First-principles data

KNaGa<sub>2</sub>BiSb<sub>7</sub> (space group Pmn2<sub>1</sub>), temperature: 600, bands: hse06, carriers: electrons, doping: 19 by strained cells' stresses (r²SCAN) → longitudinal elastic modulus (AMSET input) 44 GPa
ScNi<sub>2</sub>B<sub>2</sub>C (scandium nickel borocarbide) (space group Cmcm) by isotropic Eliashberg theory in r²SCAN → superconducting T<sub>c</sub> within the isotropic approximation to Eliashberg theory 0.0 K; vs expt.: ScNi2B2C (LuNi2B2C type, I4/mmm): superconducting temperature 15.5 K
NiAs-type scandium monotelluride, spin-orbit: if heavy by the bands' velocities (r²SCAN, with PBEsol's spin-orbit correction) → plasma energy ħω_p calculated with r2SCAN, including any SOC shift 3.12 eV
CdZnAs<sub>4</sub>(010) (space group P2<sub>1</sub>/c) by r²SCAN+rVV10 → E<sub>surf</sub> 0.66 J m-2
O3-NaTiO2 (space group R-3m), (10-17) surface by DFT-r2SCAN → work function φ 2.37 eV
Cs<sub>2</sub>AgGaBr<sub>4</sub>Cl<sub>2</sub>(211) (space group I4/mmm) by r²SCAN+rVV10 → E<sub>surf</sub> 0.25 J m-2
Ta10Ga5GeC2 (space group Pmma) by DFT-r2SCAN → B<sub>0</sub> 212 GPa
cubic potassium antimonide (space group Fm-3m), temperature: 600, bands: hse06, doping: 21 by Boltzmann transport at a constant relaxation time (r²SCAN's bands fitted to HSE06's, with spin-orbit coupling) → maximum n-type power factor at 600 K (τ = 10 fs) 4.2 μW/(cm K²), doping-optimised n-type power factor along the most favourable axis at 600 K for a 10 fs scattering time 4.2 μW/(cm K²), n-type PF_best/PF_worst at 600 K and the optimal doping for the best axis 1.0, thermopower at 600 K for hole doping of 10²¹ cm⁻³ within the constant scattering time approximation 206 μV K⁻¹, conductivity effective mass m*<sub>c</sub> at 600 K for a hole concentration of 10²¹ cm⁻³ 4.59 m_0, N<sub>v</sub>*K* (p = 10²¹ cm⁻³, T = 600 K) 1.2